Calculated properties

Ba3Cr2S6 (R-3c) by DFT (r2SCAN) → volume 23.8 Å³/atom